DFT results

TiTaCo4Pt2 (Pmm2, no. 25), neutral Pt-on-Ta antisite defect, 32-atom supercell, referenced to the pure elements
functional: PBEsol
formation energy E_f: 2.42 eV